Calculated properties

r2SCAN with HSE06 band edges gives W(i) in germanium-I a N_unpaired (q = +1) of 1 and a N_unpaired (q = 0) of 0.00.

hybrid DFT (HSE06) predicts that F on Se's site in Hg4BeSe5 (I-4) (site 8g at 0.08 0.82 0.79) has a (0/1+) thermodynamic transition level above the valence band edge of 0.62 eV and a (0/1+) thermodynamic transition level below the conduction band edge of 0.00 eV.

hybrid DFT (HSE06) predicts that a (110)-oriented surface of tetragonal Sr2YTaO6 (strontium yttrium tantalate) (I4/m, No. 87) (terminated by O over YTaO2, from the bulk band edges) has an EA of 1.05 eV.

DFT (r2SCAN) predicts that the monoclinic SmEr3S6(001) surface (P21/m, No. 11) (terminated by S over Er) (remark: 4f levels left out) has a direction-averaged surface stress (tensile positive) of 0.8 N/m.

DD-RSH-CAM predicts that N(O) in rhombohedral Ba2SrWO6 (R-3, No. 148) (remark: further charges may be stable) has a (2+/3+) thermodynamic transition level above the valence band edge of 1.80 eV, a (2+/3+) thermodynamic transition level below the conduction band edge of 3.95 eV, a (1+/2+) thermodynamic transition level above the valence band edge of 2.93 eV, a (1+/2+) thermodynamic transition level below the conduction band edge of 2.82 eV, a (1−/1+) thermodynamic transition level above the valence band edge of 3.04 eV and a (1−/1+) thermodynamic transition level below the conduction band edge of 2.71 eV.

r2SCAN with HSE06 band edges gives S vacancy in SrSF (Cmce) (in the growth that favours it most) a defect formation enthalpy with the Fermi energy at midgap of 0.78 eV.

DFT (r2SCAN) gives the hexagonal CaNi5(0001) surface (P6/mmm, No. 191) (terminated by 3 Ni over CaNi2) a work function φ of 4.59 eV.

DFT (r2SCAN) predicts that the orthorhombic LaYNiPd(011) surface (Amm2, No. 38) (terminated by La over Ni) has a work function φ of 2.16 eV.

r2SCAN+rVV10 with HSE06 band edges gives N(Se) in monoclinic BaB2Se4 (Cc, No. 9) (Wyckoff site 4a, x = 0.31, y = 0.05, z = 0.79) (remark: further charges may be stable) a N_unpaired (q = 0) of 1 and a N_unpaired (q = -1) of 0.00.

hybrid DFT (HSE06) predicts that the (110) surface of K2CuF4 (Cmce) (ending in F over KF, from the bulk band edges) has an EA of 2.54 eV.

DFT (r2SCAN) gives alpha-quartz silica a formation energy relative to the convex hull of 0.0 meV/atom, a cohesive energy of the solid of 6.47 eV atom⁻¹ and a theoretical density of 2.63 g/cm3. As measured, SiO2 (P3221) has a cohesive energy of 6.41 eV per atom (α-quartz) and a density of 2.65 g/cm³ (β-quartz (low-temperature form, trigonal), 293 K).

hybrid DFT (HSE06) gives the (001) surface of marcasite LiO2 (Pnnm) (ending in LiO2 over LiO2, from the bulk band edges) an ionization potential of 5.96 eV.